1. CaAl2Si2 (space group P-3m1): PBEsol square-wire resistivity ρ (w = 8 nm, T = 300 K) 72.9 μΩ cm